Calculated properties

With r²SCAN, with a core hole, we obtain for antiperovskite Mn₃ZnN in #221 (element: N) an average N 1s binding energy (core-hole method) of 397.76 eV and a ΔEB of N 1s (max − min over sites) of 0.00 eV.